Calculated properties

formula & case & method & remark & result \\
\hline
bare (001)-oriented monoclinic ZrO$_{2}$ surface & etch step CH3F(g) → CH3 (on 1 O) + F (on 2 Zr) (CH3F breaking its C-F bond), 1.07 nm² cell & rev-vdW-DF2//r²SCAN+rVV10 & not checked against measurements; the surface is metastable, as it has a lower form & activation energy E$_{a}$ with respect to the adsorbed reactant state 1.19 eV; transition state energy E$_{TS}$ referenced to the free reactants 0.46 eV; reverse activation barrier 2.90 eV \\
otherwise clean GaAs(001)-β2(2×4) & reaction Ga(C2H5)2* → GaC2H5* + H* + C2H4(g) (β-hydride elimination; the group's β H atom goes to a surface As atom that is two bonds from its site) at a threefold atom at the trench's edge and the dimer atom that it bears (Ga-H and As-Ga(C2H5)2), 2.55 nm² cell & rev-vdW-DF2//r²SCAN+rVV10 & not checked against measurements & E$_{a}$ from the start of the path 2.11 eV; reverse barrier height with respect to the products in their adsorbed state 0.41 eV; overall reaction barrier, maximum energy rise from any state to a subsequent state, including product desorption 2.11 eV \\
bare Ni(111) & reaction H2O → OH* + H* (dissociative adsorption), 0.83 nm² cell & RPBE//r²SCAN+rVV10 & r2SCAN+rVV10 missed its lab check on barriers & energy barrier measured from the adsorbed state 1.02 eV; relative energy of the transition state (zero = separated reactants) 1.00 eV; barrier for the reverse reaction 1.06 eV \\
hydroxylated (101) face of α-cristobalite (SiO$_{2}$) bearing 4.9 Q³ silanols per nm² & etch step (*CH2)SiF3 + H2O(g) → *CH3 + SiF3(OH)(g) (H2O breaking the last Si-C back bond), 1.63 nm² cell & HSE06-D3(BJ)//r²SCAN+rVV10 with a CCSD(T) cluster correction & r2SCAN+rVV10 missed its lab check on barriers & activation energy E$_{a}$ with respect to the adsorbed reactant state 2.26 eV; transition state energy E$_{TS}$ referenced to the free reactants 1.70 eV; energy barrier for the back reaction from the adsorbed product complex 3.05 eV \\
LaF$_{3}$ (0001) surface & ligand transfer F* + TiCl4 → Cl* + TiFCl3, which hands Cl to a top La atom (originally bonded to 9 F; already with 1 Cl in place of as many F), 1.33 nm² cell & ωB97M-V//r²SCAN+rVV10 & r2SCAN+rVV10 missed its lab check on barriers; a lower path may exist; other bonds change too & energy barrier from the adsorbed state 0.38 eV; apparent activation barrier relative to the separated reactants -0.92 eV; energy barrier of the back reaction from the adsorbed products 0.78 eV; overall activation energy with desorption included, taken as the largest climb from any state to a later one 1.29 eV \\
(001)-(2×1) surface of Ge, clean away from the reaction site & reaction F* + H* → HF(g) (recombinative desorption) at facing atoms of two dimer rows (Ge-F and Ge-H), 2.56 nm² cell & rev-vdW-DF2//r²SCAN+rVV10 & r2SCAN+rVV10 missed its lab check on barriers & forward reaction barrier, E$_{a}$,fwd 1.44 eV; reverse barrier height with respect to the products in their adsorbed state 0.72 eV \\
β-Si$_{3}$N$_{4}$(0001) with NH$_{2}$ at 6.0 × 10¹⁴ cm⁻² and NH at 6.0 × 10¹⁴ cm⁻² & reaction N-SiH2(NHtBu)* + H → N-SiH2* + tBuNH2 (ligand's removal by a hydrogen atom; following N-H* + SiH2(NHtBu)2 → N-SiH2(NHtBu)* + tBuNH2; the grafted Si is bonded to one NH of the surface), 1.50 nm² cell & RPBE//r²SCAN+rVV10 & not checked against measurements; the saddle covers only part of the step & reaction barrier with respect to the adsorbed initial state 0.39 eV; transition state energy E$_{TS}$ referenced to the non-interacting reactants 0.50 eV; back-reaction barrier from the surface-bound products 0.29 eV \\
adsorbate-free bixbyite Y$_{2}$O$_{3}$(111) & etch step Br2(g) → Br (on 1 O) + Br (on 3 Y) (Br2 breaking its Br-Br bond), 1.94 nm² cell & r²SCAN+rVV10 & not checked against measurements; no saddle was found & reaction barrier relative to the initial structure of the pathway 0.00 eV \\
otherwise H-terminated Si(110) & reaction SiCl4(g) → SiCl3* + Cl* (dissociative adsorption) at two top atoms that face each other across a trough (bare Si and bare Si), 1.25 nm² cell & RPBE//r²SCAN+rVV10 & r2SCAN+rVV10 missed its lab check on barriers & energy barrier measured from the adsorbed state 0.74 eV; relative energy of the transition state (zero = separated reactants) 0.94 eV; barrier for the reverse reaction 2.19 eV; overall energy barrier (largest rise from any state to a later one) 0.94 eV \\
(010)-oriented β-Ga$_{2}$O$_{3}$ with a hydroxylated surface, 5.8 terminal and 5.8 bridge-bonded OH per nm² & reaction O-ZnCl* + H2O → O-Zn(OH)* + HCl (co-reactant's ligand exchange; following O-H* + ZnCl2 → O-ZnCl* + HCl; the grafted Zn is bonded to one O and two OH of the surface), 1.37 nm² cell & r²SCAN+rVV10 & this method missed its lab check on barriers; the barrier may be largely the molecule's release from another site; the reference surface relaxed to a lower form & energy barrier measured from the adsorbed state 1.53 eV; relative energy of the transition state (zero = separated reactants) 0.65 eV; reverse barrier height with respect to the products in their adsorbed state 0.00 eV; overall reaction barrier, maximum energy rise from any state to a subsequent state, including product desorption 1.80 eV \\
(110) surface of GaP, otherwise clean & reaction H* + H* → H2(g) (recombinative desorption) at two top atoms that face each other across a trough (Ga-H and P-H), 1.25 nm² cell & rev-vdW-DF2//r²SCAN+rVV10 & r2SCAN+rVV10 missed its lab check on barriers & barrier height ΔE‡ 0.68 eV \\
InAs(111)B-2×2 free of foreign adsorbates & reaction PH3(g) → PH2* + H* (dissociative adsorption) at two atoms of one trimer (bare As and bare As), 1.92 nm² cell & RPBE//r²SCAN+rVV10 & r2SCAN+rVV10 missed its lab check on barriers & energy barrier measured from the adsorbed state 1.89 eV; relative energy of the transition state (zero = separated reactants) 2.06 eV; overall energy barrier (largest rise from any state to a later one) 2.06 eV \\
Si$_{2}$N$_{2}$O in the amorphous state & reaction Si-N + CH3OH → Si-OCH3 + H-N of one molecule with one Si-N bond, at one 1.69 Å bond picked as typical, with the attacked Si bonded to 1 O and 3 N, and the leaving N to 3 Si at angles of 90° and 156° to the bond & r²SCAN on r²SCAN+rVV10 geometries & barely checked against measurements; a learned potential made the glass; other bonds change too; probably about 0.2 eV too low, to judge by coupled cluster on molecules; includes the molecule's move from another atom, where it may react more easily; the attacked bond doesn't fully break & activation energy relative to the molecule's lowest-energy state next to the bond 1.73 eV \\
H-passivated InN(0001), except at the reaction site & reaction Ga(CH3)3(g) + NH2* → NH(Ga(CH3)2)* + CH4(g) (exchange with a surface group; the two bonds swap partners) at a surface In atom, H on three top atoms in four, a neighbouring In bears H, 1.30 nm² cell & RPBE//r²SCAN+rVV10 & not checked against measurements; other bonds change too; the surface rearranged as it relaxed & E$_{a}$ from the start of the path 2.02 eV; relative energy of the transition state (zero = separated reactants) 1.44 eV; reverse barrier height with respect to the products in their adsorbed state 1.46 eV \\
pristine Pt(111) surface & reaction Et* → CH2=CH2* + H* (ligand's decomposition on a metal; following C2H6 → Et* + H), 1.07 nm² cell & rev-vdW-DF2//r²SCAN+rVV10 & its electronic state is in doubt & forward reaction barrier, E$_{a}$,fwd 0.68 eV; barrier for the reverse reaction 0.90 eV \\
hydroxylated monoclinic HfO2(001), with 7.6 bridging OH per nm² & reaction O-H* + AlCl3 → O-AlCl2* + HCl (first ligand exchange), 1.06 nm² cell & r²SCAN+rVV10 & this method missed its lab check on barriers & energy barrier measured from the adsorbed state 0.95 eV; relative energy of the transition state (zero = separated reactants) -1.98 eV; barrier for the back reaction out of an intermediate 0.72 eV \\
hydroxylated wurtzite ZnO(0001) with 5.6 bridging OH/nm² & reaction O-H* + In(NMe2)3 → O-In(NMe2)2* + HNMe2 (first ligand exchange), 1.08 nm² cell & rev-vdW-DF2//r²SCAN+rVV10 & r2SCAN+rVV10 missed its lab check on barriers; a more strongly bound state lies off this path; the polar slab has an unscreened field & energy barrier measured from the adsorbed state 0.34 eV; overall reaction barrier, maximum energy rise from any state to a subsequent state, including product desorption 0.53 eV \\
pristine Al(111) surface & reaction C5H5* → C5H4* + H* (ligand's decomposition on a metal; following CpH → C5H5* + H), 1.10 nm² cell & r²SCAN+rVV10 & a lower path may exist & forward reaction barrier, E$_{a}$,fwd 2.07 eV; barrier for the reverse reaction 1.24 eV \\
clean rutile SnO$_{2}$(110) surface & etch step *Sn + *OH + HBr(g) → *Sn-Br + H2O(g) (HBr turning OH into H2O; once the site has reacted with 1 HBr), 1.29 nm² cell & r²SCAN+rVV10 & not checked against measurements; no saddle was found; sensitive to the slab's thickness & reaction barrier relative to the initial structure of the pathway 0.00 eV \\
H-terminated Ge(001)-(2×1) & reaction Si2H6(g) + H* → Si2H5* + H2(g) (exchange with a surface group; the molecule's Si atom gives one of its own H atoms to the leaving group, and takes the surface's) at a surface Sn atom next to Ge, 2.56 nm² cell & rev-vdW-DF2//r²SCAN+rVV10 & not checked against measurements & energy barrier measured from the adsorbed state 2.07 eV; relative energy of the transition state (zero = separated reactants) 1.74 eV; reverse barrier height with respect to the products in their adsorbed state 2.36 eV; overall reaction barrier, maximum energy rise from any state to a subsequent state, including product desorption 2.07 eV \\
adsorbate-free anatase TiO$_{2}$(001) & etch step CH3F(g) → CH3 (on 1 O) + F (on 1 Ti), with the surface's Ti-O parted (CH3F breaking its C-F bond), 1.28 nm² cell & RPBE//r²SCAN+rVV10 & not checked against measurements; a higher saddle may lie on the way; the saddle covers only a later part of the step; the surface is metastable, as it has a lower form & energy barrier from the adsorbed state 1.27 eV; apparent activation barrier relative to the separated reactants 1.06 eV \\
AlOF (amorphous) & ligand transfer F* + HI → I* + HF, which hands I to a top Al atom (originally bonded to 4 F and 2 O), 1.39 nm² cell & r²SCAN+rVV10 & this method missed its lab check on barriers; a higher saddle may lie on the way; a lower path may exist; one site of one small amorphous model; the barrier may be largely the molecule's release from another site; the starting site has a lower form & energy barrier from the adsorbed state 1.02 eV; apparent activation barrier relative to the separated reactants 0.32 eV; energy barrier of the back reaction from the adsorbed products 0.00 eV; overall activation energy with desorption included, taken as the largest climb from any state to a later one 1.22 eV \\
bare InP film surface, (110) orientation & reaction ZnEt2 → ZnEt* + Et* (dissociative adsorption), 1.47 nm² cell & rev-vdW-DF2//r²SCAN+rVV10 & r2SCAN+rVV10 missed its lab check on barriers & energy barrier measured from the adsorbed state 0.25 eV; relative energy of the transition state (zero = separated reactants) -0.56 eV; barrier for the reverse reaction 0.67 eV; overall energy barrier (largest rise from any state to a later one) 0.25 eV \\
pristine Rh(111) surface & reaction NH2* → NH* + H* (ligand's decomposition on a metal; following NH3 → NH2* + H), 0.99 nm² cell & rev-vdW-DF2//r²SCAN+rVV10 & not checked against measurements; its electronic state is in doubt; r2SCAN+rVV10's magnetism here may be an artefact & forward reaction barrier, E$_{a}$,fwd 0.94 eV; barrier for the reverse reaction 1.13 eV \\
ScF$_{3}$(100) at its fivefold site & ligand transfer F* + TiCl4 → Cl* + TiFCl3, which hands Cl to a top Sc atom (originally bonded to 5 F; already with 2 Cl in place of as many F), 1.62 nm² cell & ωB97M-V//r²SCAN+rVV10 & r2SCAN+rVV10 missed its lab check on barriers; a higher saddle may lie on the way; a lower path may exist; other bonds change too; the saddle covers only part of the step & energy barrier from the adsorbed state 0.39 eV; apparent activation barrier relative to the separated reactants -0.89 eV; energy barrier of the back reaction from the adsorbed products 0.03 eV; overall activation energy with desorption included, taken as the largest climb from any state to a later one 0.94 eV \\
hydroxylated α-Al$_{2}$O$_{3}$ (0001) with a bridging OH density of 15.3 nm⁻² & reaction O-H* + SiH3Me → O-SiH2Me* + H2 (first ligand exchange), 1.37 nm² cell & HSE06-D3(BJ)//r²SCAN+rVV10 & r2SCAN+rVV10 missed its lab check on barriers; a higher saddle may lie on the way & reaction barrier with respect to the adsorbed initial state 1.29 eV; transition state energy E$_{TS}$ referenced to the non-interacting reactants 0.84 eV; back-reaction barrier from the surface-bound products 1.77 eV; effective barrier with desorption included (largest climb from any state to a later one along the reaction path) 1.29 eV \\
otherwise clean GaSb(110) & reaction C2H5* → H* + C2H4(g) (β-hydride elimination; the group's β H atom goes to a surface Sb atom that is three or more bonds from its site) at two bonded surface atoms (Ga-C2H5 and bare Sb), 1.58 nm² cell & rev-vdW-DF2//r²SCAN+rVV10 & not checked against measurements & forward reaction barrier, E$_{a}$,fwd 1.89 eV; reverse barrier height with respect to the products in their adsorbed state 0.05 eV \\
a-InGaZnO$_{4}$ with 6.9 OH/nm² & reaction O-H* + O-Ta(NtBu)(NEt2)2* → (O)2Ta(NtBu)(NEt2)* + HNEt2 (later ligand exchange; following O-H* + Ta(NtBu)(NEt2)3 → O-Ta(NtBu)(NEt2)2* + HNEt2; the grafted Ta is bonded to two O of the surface), 1.16 nm² cell & RPBE//r²SCAN+rVV10 & r2SCAN+rVV10 missed its lab check on barriers; a higher saddle may lie on the way; a lower path may exist; one patch of a glass that a learned potential made & forward reaction barrier, E$_{a}$,fwd 0.76 eV; reverse barrier height with respect to the products in their adsorbed state 0.01 eV; overall reaction barrier, maximum energy rise from any state to a subsequent state, including product desorption 0.76 eV \\
AlN (10$\bar{1}$0) surface, otherwise clean & reaction Al(CH3)3(g) + NH2* → NH(Al(CH3)2)* + CH4(g) (exchange with a surface group; the two bonds swap partners) at a surface Al atom, a neighbouring N bears H, 1.23 nm² cell & rev-vdW-DF2//r²SCAN+rVV10 & not checked against measurements & energy barrier measured from the adsorbed state 1.62 eV; relative energy of the transition state (zero = separated reactants) -0.48 eV; reverse barrier height with respect to the products in their adsorbed state 2.20 eV \\
bare Co(0001) & reaction OMe* + H* → MeOH (ligand's removal by adsorbed hydrogen; following MeOH → OMe* + H*), 0.84 nm² cell & r²SCAN+rVV10 & not checked against measurements & E$_{a}$ from the start of the path 1.63 eV; reverse barrier height with respect to the products in their adsorbed state 0.62 eV; overall reaction barrier, maximum energy rise from any state to a subsequent state, including product desorption 1.70 eV \\
β-ZrF$_{4}$(100) with one extra ZrF$_{4}$ unit & ligand transfer F* + BCl3 → Cl* + BFCl2, which hands Cl to the added Zr atom (originally bonded to 6 F), 1.54 nm² cell & ωB97M-V//r²SCAN+rVV10 & r2SCAN+rVV10 missed its lab check on barriers & energy barrier from the adsorbed state 0.08 eV; apparent activation barrier relative to the separated reactants -0.32 eV; reverse barrier (from the adsorbed state) 0.33 eV \\
otherwise clean Si0.5Ge0.5(001)-2×1, strained to the lattice of Si (−2.0%) & reaction Al(CH3)2* → AlCH3* + CH3* (decomposition of an adsorbed fragment; the group's CH3 moves to a surface Si atom that is three or more bonds from its site, and its Al atom bonds to a surface Si atom that is two bonds from its site) at the two atoms of one dimer (Si-Al(CH3)2 and Si-CH3), 2.36 nm² cell & RPBE//r²SCAN+rVV10 & r2SCAN+rVV10 missed its lab check on barriers; a state with two lone dangling bonds may have a lower, spin-polarized form; one random arrangement of the alloy; the surface rearranged as it relaxed & E$_{a}$ from the start of the path 0.61 eV; barrier for the reverse reaction 1.05 eV \\